Compound; Symmetry; Case; lab value; Method; Result
Na3As-type Na₃Sb; -; -0.75% biaxial strain in the (0001) plane; "unstrained Na3Sb (Na3As type, P63/mmc): a = 5.355, c = 9.496 Å; unstrained Na3Sb (hexagonal, P63/mmc): density = 2.67 g/cm³ (calculated density)"; GGA-PBEsol; "a-axis length 5.264 Å; unit cell dimension c 9.447 Å; theoretical density 2.794 g/cm^3; mean nearest-neighbour distance 3.092 Å; distance from antimony to the closest atom in its first coordination shell 3.039 Å; d_max from Sb to its first coordination shell 3.425 Å"
Ru₂IrCo; P3m1; -1% biaxial strain in the (0001) plane; -; GGA-PBE; "a-axis length 2.677 Å; unit cell dimension c 25.50 Å; theoretical density 14.26 g/cm^3; mean nearest-neighbour distance 2.597 Å; distance from ruthenium to the closest atom in its first coordination shell 2.561 Å; d_max from Ru to its first coordination shell 2.714 Å"
TiWO₅; Pmc2₁; -; -; GGA-PBEsol; "a-axis length 3.381 Å; unit cell dimension b 11.71 Å; unit cell dimension c 5.615 Å; theoretical density 4.656 g/cm^3; mean nearest-neighbour distance 1.791 Å; distance from tungsten to the closest atom in its first coordination shell 1.722 Å"
Pb3CdSSe3; R3m; -1% biaxial strain in the (0001) plane; -; GGA-PBEsol; "a-axis length 4.160 Å; unit cell dimension c 41.45 Å; theoretical density 8.042 g/cm^3; mean nearest-neighbour distance 2.921 Å; distance from cadmium to the closest atom in its first coordination shell 2.838 Å; d_max from Cd to its first coordination shell 2.839 Å"
ordered SnS₀.₅Se₁.₅; P3̄m1; -0.5% biaxial strain in the (0001) plane; -; r2SCAN+D3(BJ); "a-axis length 3.766 Å; unit cell dimension c 24.70 Å; theoretical density 5.544 g/cm^3; mean nearest-neighbour distance 2.664 Å; distance from sulfur to the closest atom in its first coordination shell 2.603 Å; d_max from S to its first coordination shell 2.603 Å"
ordered CoGe₀.₅Si₀.₅; P2₁; +2% biaxial strain in the (001) plane; -; GGA-PBEsol; "a-axis length 4.564 Å; unit cell dimension b 4.566 Å; unit cell dimension c 4.413 Å; theoretical density 7.894 g/cm^3; mean nearest-neighbour distance 2.323 Å; distance from silicon to the closest atom in its first coordination shell 2.289 Å"
Ga₃Al₂PAs₄; R3m; +1% uniaxial strain along [0001]; -; GGA-PBE; "a-axis length 4.019 Å; unit cell dimension c 49.79 Å; theoretical density 4.247 g/cm^3; mean nearest-neighbour distance 2.456 Å; distance from phosphorus to the closest atom in its first coordination shell 2.400 Å; d_max from P to its first coordination shell 2.442 Å"
Ti₂IrPdSi₄; Pm; -1.5% uniaxial strain along [010]; -; r²SCAN; "a-axis length 4.779 Å; unit cell dimension b 3.839 Å; unit cell dimension c 6.436 Å; theoretical density 7.247 g/cm^3; mean nearest-neighbour distance 2.455 Å; distance from iridium to the closest atom in its first coordination shell 2.390 Å"